When a SiBr4 surface species on tetragonal MoSi2(110) with Mo and Si in the outermost layer is calculated with rev-vdW-DF2 (remark: this method missed its lab check on binding energies), the adsorption Gibbs free energy ΔG_ads(T, p) at T = 200 °C and p = 10 Pa, harmonic approximation is -1.27 eV, the adsorption Gibbs free energy ΔG_ads(T, p) at T = 300 °C and p = 10 Pa, harmonic approximation is -1.03 eV and the adsorption Gibbs free energy ΔG_ads(T, p) at T = 400 °C and p = 10 Pa, harmonic approximation is -0.78 eV. When adsorbed MoOF on Mo(111) is calculated with RPBE//rev-vdW-DF2 (remark: the same calculation in rev-vdW-DF2 missed its lab check on binding energies), the adsorption Gibbs free energy ΔG_ads(T, p) at T = 200 °C and p = 10 Pa, harmonic approximation is -3.81 eV, the adsorption Gibbs free energy ΔG_ads(T, p) at T = 300 °C and p = 10 Pa, harmonic approximation is -3.51 eV and the adsorption Gibbs free energy ΔG_ads(T, p) at T = 400 °C and p = 10 Pa, harmonic approximation is -3.22 eV.